OH-terminated α-cristobalite SiO₂(101), 4.9 single SiOH/nm², reaction O-H* + HfCp(NMe2)3 → O-Hf(C5H5)(NMe2)2* + HNMe2 (first ligand exchange), 1.63 nm² surface cell by r2SCAN+rVV10 → length of the new Hf-O bond in the product 1.96 Å